First-principles data

At the scalar-relativistic ωB97M-V level, an isolated pair of neutral Cl and Sn atoms (lowest electronic state found, relative to the separate atoms) (remark: not checked against measurements) shows an E_int at R = 2 Å of -2.519 eV and an E_int at R = 2.2 Å of -3.749 eV.

According to HSE06, Si_Sn in free-standing monolayer 1T-SnSe2 (remark: one charge is never the lowest in HSE06 (negative U); such values missed their lab check) has a (+/2+) double donor level above the valence band of 0.50 eV, a (+/2+) double donor level below the conduction band of 1.02 eV and a CTL (+2/+1) w.r.t. vacuum of -6.07 eV.